DFT results

With PBE+D3(BJ), we obtain for an atomically thin sheet of Sn$_5$CdO$_6$ [Pm] (1L nanosheet) a formation energy of -1.12 eV per atom.
Calculations on LiCo3Fe3Si4 [R3m] with WC yield a calculated band gap of 0.00 eV.
Calculations on an atomically thin sheet of MoSSe [P3m1] (layer count 2) with rVV10 yield an ionization energy of 5.93 eV.
With DFT (LDA), we obtain for the InN(1 1 0) surface [F$\bar{4}$3m] (7.1 Å thick film) a surface energy of 1.61 J/m².